Formula	Space group	Case	Method	Result
SnIn<sub>4</sub>Se<sub>7</sub>	P-3m1, no. 164	-	rVV10	shear modulus (Hill average) 15.90 GPa; Young's modulus (Hill average) 42.06 GPa; elastic constant C11 79.92 GPa; elastic constant C12 36.39 GPa; elastic constant C13 24.28 GPa; elastic constant C33 45.56 GPa
ordered Hg<sub>0.8</sub>Mg<sub>0.2</sub>S	R3m, no. 160	-	PET-MAD-S 1.6 (machine-learned potential)	shear modulus (Hill average) 13.47 GPa; Young's modulus (Hill average) 37.34 GPa; elastic constant C11 77.60 GPa; elastic constant C12 45.62 GPa; elastic constant C13 40.62 GPa; elastic constant C33 83.98 GPa
SrCaLa<sub>2</sub>Au	P4/mmm, no. 123	-	MACE-MPA-0 (machine-learned potential)	shear modulus (Hill average) 10.28 GPa; Young's modulus (Hill average) 27.30 GPa; elastic constant C11 56.38 GPa; elastic constant C12 26.52 GPa; elastic constant C13 15.72 GPa; elastic constant C33 28.49 GPa
Ni<sub>5</sub>ZnSe	P4/mmm, no. 123	-	SevenNet-l3i5 (machine-learned potential)	shear modulus (Hill average) 38.23 GPa; Young's modulus (Hill average) 105.4 GPa; elastic constant C11 181.0 GPa; elastic constant C12 132.0 GPa; elastic constant C13 128.1 GPa; elastic constant C33 163.1 GPa
Ca2CuIn	P4/mmm	-	PET-OMat-S (machine-learned potential)	shear modulus (Hill average) 21.95 GPa; Young's modulus (Hill average) 54.97 GPa; elastic constant C11 55.00 GPa; elastic constant C12 22.98 GPa; elastic constant C13 27.83 GPa; elastic constant C33 68.55 GPa
Mg2TeSe	P4/mmm	1 + 1 superlattice	PET-OMAD-S+D3(BJ) (machine-learned potential)	shear modulus (Hill average) 38.77 GPa; Young's modulus (Hill average) 95.94 GPa; Poisson's ratio (Hill average) 0.237; longitudinal speed of sound in a polycrystal 4.845 km/s; transverse speed of sound in a polycrystal 2.843 km/s; elastic Debye temperature 334.4 K
Ag2HgSiTe4	I-42m	-	PET-OMat-S (machine-learned potential)	shear modulus (Hill average) 13.67 GPa; Young's modulus (Hill average) 36.63 GPa; elastic constant C11 49.78 GPa; elastic constant C12 32.09 GPa; elastic constant C13 32.24 GPa; elastic constant C33 48.98 GPa
CaPdP	P6<sub>3</sub>/mmc, no. 194	-	PET-OMat-S (machine-learned potential)	shear modulus (Hill average) 27.53 GPa; Young's modulus (Hill average) 73.81 GPa; elastic constant C11 148.0 GPa; elastic constant C12 102.6 GPa; elastic constant C13 41.24 GPa; elastic constant C33 86.50 GPa
Ag<sub>2</sub>HgSnS<sub>3</sub>Te	Cm, no. 8	-	PET-MAD-S 1.6 (machine-learned potential)	shear modulus (Hill average) 12.69 GPa; Young's modulus (Hill average) 34.66 GPa; Poisson's ratio (Hill average) 0.365; longitudinal speed of sound in a polycrystal 3.170 km/s; transverse speed of sound in a polycrystal 1.461 km/s; elastic Debye temperature 164.4 K
AgHg2GaSe2S2	Fmm2	-	PET-OMAD-S (machine-learned potential)	shear modulus (Hill average) 16.36 GPa; Young's modulus (Hill average) 44.81 GPa; highest zone-centre vibration of the computed cell 311.7 cm⁻¹; energy of mixing from AgHg2GaSe4 and AgHg2GaS4 in the I-42m structure 5.208 meV/atom; Poisson's ratio (Hill average) 0.370; longitudinal speed of sound in a polycrystal 3.430 km/s
NbVNi<sub>2</sub>	Imma, no. 74	-	PET-OMat-S (machine-learned potential)	shear modulus (Hill average) 49.60 GPa; Young's modulus (Hill average) 136.5 GPa; highest zone-centre vibration of the computed cell 268.7 cm⁻¹; energy of mixing from NbNi and VNi in the P4/nmm structure 37.42 meV/atom; Poisson's ratio (Hill average) 0.376; longitudinal speed of sound in a polycrystal 5.556 km/s
CsKRb<sub>2</sub>Ag<sub>4</sub>Te<sub>4</sub>	I4mm, no. 107	-	MACE-MPA-0 (machine-learned potential)	shear modulus (Hill average) 8.98 GPa; Young's modulus (Hill average) 23.06 GPa; elastic constant C11 36.20 GPa; elastic constant C12 12.60 GPa; elastic constant C13 11.93 GPa; elastic constant C33 21.14 GPa
Na4OBrI	I4mm, #107	-	MACE-MPA-0 (machine-learned potential)	shear modulus (Hill average) 10.61 GPa; Young's modulus (Hill average) 26.49 GPa; elastic constant C11 43.19 GPa; elastic constant C12 9.12 GPa; elastic constant C13 8.37 GPa; elastic constant C33 25.17 GPa
Cs2Sr2SbAs	P4mm	-	PET-OMAD-S (machine-learned potential)	shear modulus (Hill average) 6.65 GPa; Young's modulus (Hill average) 17.62 GPa; elastic constant C11 31.93 GPa; elastic constant C12 4.67 GPa; elastic constant C13 12.36 GPa; elastic constant C33 28.23 GPa
ordered Ga<sub>0.25</sub>Al<sub>0.75</sub>Sb	Cm, no. 8	-	DFT-PBEsol	shear modulus (Hill average) 28.68 GPa; Young's modulus (Hill average) 72.93 GPa; Poisson's ratio (Hill average) 0.272; Vickers hardness (empirical estimate) 4.330 GPa; longitudinal speed of sound in a polycrystal 4.487 km/s
Sc<sub>2</sub>WC<sub>2</sub>	C2/c, no. 15	-	MACE-MPA-0 (machine-learned potential)	shear modulus (Hill average) 88.94 GPa; Young's modulus (Hill average) 225.7 GPa; Poisson's ratio (Hill average) 0.269; longitudinal speed of sound in a polycrystal 6.250 km/s; transverse speed of sound in a polycrystal 3.515 km/s; elastic Debye temperature 486.2 K